{"compound": "monoclinic Li₂BaSiSSe₃", "space_group": "Cm", "method": "DFT-LDA", "cell volume per atom [A^3/atom]": 22.9}